ZrCl$_{4}$ adsorbed on a bare IrO$_{2}$(110) slab, not dissociated, surface concentration 0.83E14 cm-2 / rev-vdW-DF2 (remark: partly dissociated, with a bond stretched by over 18%; the thin slab distorts; at best metastable, as a reacted form is lower in r2SCAN+rVV10) / shortest bond from adsorbate Zr to surface O 2.12 Å
Zr(NMe2)4 adsorbed on bare Cu2O(111), not dissociated, surface concentration 0.81E14 cm-2 / r2SCAN+rVV10 / shortest bond from adsorbate Zr to surface O 2.10 Å / shortest bond from adsorbate N to surface Cu 1.91 Å / largest change in Zr-N bond length on adsorption 0.353 Å / largest change in C-N bond length on adsorption 0.035 Å / largest change in C-H bond length on adsorption -0.011 Å